At the r²SCAN level, the vacancy-S pair (V_N–S_N) in alpha-gallium nitride (charge 0, Cs symmetry, local vibrational mode: the 3rd highest of 3, in a phonon gap) (remark: the structure may be metastable in r2SCAN) shows a fraction of the mode's kinetic energy localized on the defect's S atom of 0.59, a higher of the kinetic energy distribution (KED) fractions for the 2 gallium atoms 2.28 Å from the defect's sulfur of 0.08, a lesser of the fractional contributions to the mode kinetic energy from the 2 Ga neighbours 2.28 Å away from the S of the defect of 0.07, a mode KE fraction on one Ga (2.38 Å from defect S) of 0.04 and an inclination to the c axis of the motion of the sulfur atom in the defect of 18 degrees.

According to r²SCAN, the H-Ta pair (Hᵢ–Ta_W) in tungstenite (tungsten disulfide) (space group P6₃/mmc) (2H polytype, at the measured lattice, charge 0, C2v symmetry, local vibrational mode: the 2nd highest of 4) has a fraction of the mode's kinetic energy localized on the defect's H atom of 1 and an inclination to the c axis of the motion of the hydrogen atom in the defect of 90 degrees.